Crystal	Case	Theory	Remark	Mean E_ads(H) per atom, ref. ½ H₂(g), exothermic < 0 [eV]
a layer of atomic H on the Mo/Si-terminated tetragonal MoSi2(110) surface	9.3 H atoms/nm²	r2SCAN+rVV10 on rescaled rev-vdW-DF2 geometries	the same calculation in rev-vdW-DF2 missed its lab check on pure metals; metastable, as a structure with two adatoms bonded lies lower	-0.32